Simulation summary

| Compound | Symmetry | Case | Method | Remark | Result |
|---|---|---|---|---|---|
| krypton (Kr) | Pm-3n | - | rVV10 | without LO-TO splitting | ω_max(Γ) 94 cm-1 |
| Cu2InBSe4 | I-4 | - | SG4 | doubtful | static dielectric constant 13.8 |
| beta-InSe | P63/mmc | +1% uniaxial strain along [1-100] | HSE06+D3 | - | ⟨ε⊥⟩ -0.321 % |
| LuSbO4 | I4_1/a | - | MACE-MPA-0 (machine-learned potential) | - | V/N 12.3 Å³/atom |
| Mg2CdZnO4 | R3m | under uniaxial strain of +3% in the [0001] direction | DFT-r2SCAN | - | theoretical direct band gap 1.841 eV |
| WCu2Ni | P4/mmm | - | PET-OMat-S (machine-learned potential) | - | C11 233.6 GPa; C12 253.9 GPa; C13 154.0 GPa; C33 237.9 GPa; C44 62.41 GPa |
| ZnInGaS4 | I-4 | - | DFT-PBEsol | - | K0 43 GPa |
| Cs2NaAlH6 | Fm-3m | - | SevenNet-0 (machine-learned potential) | - | formation energy -0.27 eV/atom |
| CdHg2MnS4 | Cm | - | MACE-MPA-0 (machine-learned potential) | not the ground state | K0 48 GPa |
| CoPdAg2In | P3m1 | +1.6% biaxial strain in the (0001) plane | DFT-r2SCAN | - | magnetization M 0.42 μ_B/atom |
| BaLaCu4 | P6/mmm | on the lattice of BaLaZn4 | rev-vdW-DF2 | - | density of states within about 0.2 eV of the Fermi energy 0.597 states/eV per atom |
| TaAu5 | C2/m | ε_biax = +3% in the (001) plane | DFT-HSE06 | - | V/N 18.0 Å³/atom |